Calculated properties

Ir1 W1 (space group P2/m, No. 10), (001) surface plane / DFT-PBEsol / surface energy per unit area: 1.9 J m⁻²
O7 Sr1 Ti3 (space group P21/m, No. 11), (100) surface plane / DFT-r2SCAN / surface energy per unit area: 0.4 J m⁻²
Hg1 La1 Pt4 (space group F-43m, No. 216), (210) surface plane / DFT (LDA) / surface energy per unit area: 1.8 J m⁻²
Ag1 As1 Se1 (space group Pnma, No. 62), (010) surface plane / r2SCAN+rVV10 / surface energy per unit area: 0.5 J m⁻²
ordered Zr2W1.5Mo1.5Re (space group P-6m2, No. 187), (10-12) surface plane / DFT-r2SCAN / surface energy per unit area: 3.0 J m⁻²
N1 Te3 Y3 (space group P21/c, No. 14), (011) surface plane / r2SCAN+rVV10 / surface energy per unit area: 0.8 J m⁻²
Ag2BeSnS4 (space group I-42m), (102) surface / DFT-r2SCAN / surface energy per unit area: 0.5 J m⁻²
Ge2 La3 O18 Sc3 Si1 Sr3 (space group P3, No. 143), (10-10) surface plane / DFT-r2SCAN / surface energy per unit area: 1.3 J m⁻²
Al1 P1 Se4 Si1 Zn2 (space group C222, No. 21), (010) surface plane / DFT-r2SCAN (remark: may be polar) / surface energy per unit area: 0.9 J m⁻²
K2 S3 Ti1 (space group Cmcm, No. 63), (112) surface plane / r2SCAN+rVV10 / surface energy per unit area: 0.4 J m⁻²
lanthanum(III) molybdate (space group P-421m, No. 113), (201) surface plane / DFT-r2SCAN / surface energy per unit area: 0.4 J m⁻²
As8 Hf2 Li1 O32 Sc5 (space group I-42m, No. 121), (112) surface plane / DFT-r2SCAN / surface energy per unit area: 1.0 J m⁻²
Ba2 Gd5 Sb3 Te4 (space group P3m1, No. 156), (01-15) surface plane / DFT-r2SCAN / surface energy per unit area: 0.5 J m⁻²
Mn15 N16 Tc1 (space group Im-3m, No. 229), (001) surface plane / DFT-r2SCAN / surface energy per unit area: 1.0 J m⁻²
I3 O1 Pa1 (space group Cmcm, No. 63), (001) surface plane / r2SCAN+rVV10 / surface energy per unit area: 0.2 J m⁻²
Al1 O8 V2 Yb1 (space group C2/m, No. 12), (11-2) surface plane / DFT-r2SCAN / surface energy per unit area: 0.7 J m⁻²
Al1 Cu1 Hg2 Se4 (space group I-4, No. 82), (102) surface plane / r2SCAN+rVV10 (remark: may be polar) / surface energy per unit area: 0.6 J m⁻²
molybdenum monoboride (space group Pnma, No. 62), (101) surface plane / DFT-r2SCAN / surface energy per unit area: 3.0 J m⁻²
Mg2 N5 Zr3 (space group Cmmm, No. 65), (010) surface plane / DFT-r2SCAN / surface energy per unit area: 1.4 J m⁻²
LuHf2ZrN5 (space group Cmcm), (130) surface / DFT-r2SCAN / surface energy per unit area: 1.7 J m⁻²
zirconium monogermanide (space group Pnma, No. 62), (211) surface plane / DFT-r2SCAN / surface energy per unit area: 1.5 J m⁻²
lead aluminate (space group Ama2, No. 40), (010) surface plane / DFT-r2SCAN / surface energy per unit area: 1.1 J m⁻²
MgSi4C4O (space group P3m1), (01-14) surface / r2SCAN+rVV10 (remark: may be polar) / surface energy per unit area: 3.5 J m⁻²
Ba2SrFe2TiO8 (space group P4/mmm), (201) surface / r2SCAN+U / surface energy per unit area: 1.1 J m⁻²